DFT results

Q: What does the study of a defect (r2SCAN+rVV10, against HSE06's band edges) give for a H interstitial (Hᵢ) in RhSbTe (P2₁3)?
A: The defect formation energy (DFE) with EF at the center of the band gap, under defect-favoring growth conditions is 1.14 eV.